{"formula": "C17H16N2O", "sg": "P1", "xc": "r2SCAN with spin–orbit coupling", "r2SCAN gap with the coupling [eV]": 4.09}
{"formula": "lanthanum iridium palladium phosphide LaIrPdP2", "sg": "P4/nmm", "xc": "r²SCAN", "plasma frequency [eV]": 4.27, "rms Fermi velocity [×10⁵ m/s]": 5.99, "resistivity times mean free path [×10⁻¹⁶ Ω m²]": 16.6, "lowest plasma frequency [eV]": 2.70, "highest plasma frequency [eV]": 4.87, "resistivity times mean free path along best axis [×10⁻¹⁶ Ω m²]": 12.6}
{"formula": "aluminum nitride AlN", "sg": "P42/mnm", "xc": "r2SCAN with spin–orbit coupling", "valence spin splitting [meV]": 0.00, "valence spin splitting coefficient α [eV Å]": 0.00, "conduction spin splitting [meV]": 0.00, "conduction spin splitting coefficient α [eV Å]": 0.00}
{"formula": "zirconium nickel arsenide ZrNiAs", "sg": "P63/mmc", "xc": "r²SCAN", "mean Bader charge (Zr) [e]": 1.67, "mean Bader charge (Ni) [e]": -0.55, "mean Bader charge (As) [e]": -1.12}
{"formula": "scandium bismuth arsenide Sc2BiAs", "sg": "R-3m", "xc": "r²SCAN", "elastic constant (C11) [GPa]": 129, "elastic constant (C12) [GPa]": 42.3, "elastic constant (C13) [GPa]": 56.0, "elastic constant (C33) [GPa]": 122, "elastic constant (C44) [GPa]": 58.1, "elastic constant (C14) [GPa]": 15.1}
{"formula": "SnO2", "sg": "Pnma", "xc": "r2SCAN shifted to the HSE06 gap", "onset of direct absorption at 1 per μm [eV]": 3.86, "calculated onset above band gap [eV]": 0.66, "onset of direct absorption at 10 per μm [eV]": 4.97, "direct absorption at 589 nm [per μm]": 0.00, "efficiency of an ideal solar cell 0.5 μm thick by direct absorption [%]": 1.1}
{"formula": "Cu2MgO3", "sg": "Pmmn", "xc": "r²SCAN", "bulk modulus [GPa]": 112}
{"formula": "AgIBr2", "sg": "C2/m", "xc": "r2SCAN+rVV10", "nearest neighbours (I–Br) [Å]": 2.74, "nearest neighbours (Ag–Br) [Å]": 2.83}
{"formula": "Ti3NiAl2N", "sg": "Fd-3m", "xc": "r²SCAN", "electrons per atom (filled shells, Ti 3d)": 2.8, "band centre from the Fermi level (filled shells, Ti 3d) [eV]": -1.96, "electrons per atom (filled shells, Ni 3d)": 8.8, "band centre from the Fermi level (filled shells, Ni 3d) [eV]": -2.38, "electrons per atom (filled shells, Al 3p)": 2.6, "band centre from the Fermi level (filled shells, Al 3p) [eV]": -3.11}
{"formula": "HfRh4Ga3", "sg": "P4/mmm", "xc": "r²SCAN", "electrons per atom (filled shells, Hf 5d)": 2.8, "band centre from the Fermi level (filled shells, Hf 5d) [eV]": -3.80, "electrons per atom (filled shells, Rh 4d)": 8.4, "band centre from the Fermi level (filled shells, Rh 4d) [eV]": -3.26, "electrons per atom (filled shells, Ga 4s)": 1.0, "band centre from the Fermi level (filled shells, Ga 4s) [eV]": -8.06}
{"formula": "C7H11LaN10O6", "sg": "I212121", "xc": "r2SCAN+rVV10", "energy of formation [eV/atom]": -0.6}
{"formula": "intermetallic HfV2", "sg": "I4122", "xc": "r²SCAN", "net moment [μB/atom]": 0.0}